DFT results

| Formula | Space group | Case | Method | Result |
|---|---|---|---|---|
| W₄SSe₇ | Pm, #6 | +1.2% shear strain between [010] and [001] | HSE06@PBE | calculated band gap 1.26 eV |
| LiBrF₆ | R3̄, #148 | - | DFT-PBEsol | formation energy per atom -1.48 eV atom⁻¹ |
| Ta₂NbWO₈ | Imm2, #44 | +0.8% biaxial strain in the (001) plane | DFT-PBEsol | d_max from O to its first coordination shell 2.121 Å; perpendicular strain ε⊥ along the (001) normal -0.863 % |
| Ga₅AlN₆ | P3m1, #156 | -3.6% biaxial strain in the (10-10) plane, other dimensions held | HSE06@PBE | calculated direct gap Eg,dir 3.726 eV |